According to detailed balance with unit sticking on optB88-vdW//rev-vdW-DF2, CH3 adsorbed on Si-terminated Mo5Si3(110) (remark: the same calculation in rev-vdW-DF2 missed its lab check on binding energies) has a log10(kd/s⁻¹) for desorption at 200 °C of -6.6, a log10(kd/s⁻¹) for desorption at 300 °C of -2.6 and a log10(kd/s⁻¹) for desorption at 400 °C of 0.3.